Calculated properties

Compound  Space group  System  Theory  Result  expt.
half-Heusler NiMnSb  -  (001) plane strained biaxially by +2.25%  PBEsol  total magnetic moment per atom 1.33 μB/atom  unstrained NiMnSb (C1_b half-Heusler, F-43m): saturation moment per atom 1.33 μB
VWS3Se  P3m1, No. 156  -  rVV10  electronic DOS in a window of about ±0.4 eV centered on the Fermi energy 0.276 states/eV per atom; spin polarization near the Fermi level -36.47 %; maximum spin magnetic moment on a single atom 0.804 μ_B  -
L11 PtCu  -  -  OFR2  atomic volume 13.5 Å^3/atom  -
In5GaSe6  Cm  +1% biaxial strain in the (001) plane  rev-vdW-DF2  elastic strain energy 1.277 meV atom⁻¹; half-trace of the in-plane stress tensor (compression negative) 0.722 GPa  -